compound; case; method; remark; result
the gas-phase ligand exchange MoO2Br2 + SiH(CH3)3 → MoH(O)2Br + SiBr(CH3)3; -; r2SCAN-D4//ωB97X-D3(BJ); not checked against measurements; activation enthalpy at 298 K (from separated reactants, singlet path) 79.2 kJ/mol
180° domain wall on the (010) plane of Pca2_1 Zr0.944Ti0.056O2; with the tetragonal pattern kept and the polar layers in register, one random arrangement of 216 sites; PBEsol on r2SCAN+rVV10 geometries; "not checked against measurements; the walls aren't all flat"; wall energy 246 mJ/m²
gas-phase dissociation Zn(OH)(acac)⁻ → Zn(OH)⁻ + acac; acac: acetylacetonato; ωB97M-V//ωB97X-D3(BJ); not checked against measurements; dissociation energy at 0 K 2.86 eV
bare Mo(110); "reaction Hf(NMe2)4 → C8H23HfN4* + H* (by C-H scission; Hf(NMe2)4 = tetrakis(dimethylamido)hafnium) at a full inhibitor layer of bis(dimethylamino)dimethylsilane (bound by SiMe2(NMe2)2 → SiC6H17N2* + ½ H2; 2.0 per nm²), 1.54 nm² cell, gas at 10 Pa"; transition-state theory on optB88-vdW//r2SCAN+rVV10; "not checked against measurements; a product has no bond to the surface, and might desorb; an unconfirmed saddle; assumes that the H is carried off; the inhibitors move aside, over an unknown barrier; with estimated vibrations"; "log10 of the net rate per site in s⁻¹, ignoring competing reactions (150 °C) -14.5; log10 of the net rate per site in s⁻¹, ignoring competing reactions (250 °C) -12.9; log10 of the net rate per site in s⁻¹, ignoring competing reactions (350 °C) -11.8"